DFT results

We ran DFT-r2SCAN on Sn₅C₃Ge₂ (Imm2) (remark: doubtful) and found that its electronic density of states near the Fermi level (within about 0.2 eV) is 0.049 states/eV per atom.
When YSc₂N₃ (C2/m) (C2/m order with 50% unlike pairs) is calculated with DFT-r2SCAN, the reciprocal of the direction-averaged inverse hole effective mass is 0.366 m0.
We ran DFT-r2SCAN on K₂CaNiF₆ (P4/mmm) and found that its maximum site-projected spin moment is 1.750 Bohr magnetons.
We ran DFT-PBE on ordered GaP₀.₂₅As₀.₇₅ (Amm2) (+2.4% uniaxial strain along [100]) and found that its strain energy per atom is 4.210 meV per atom and its uniaxial stress (tension positive) is 2.480 GPa.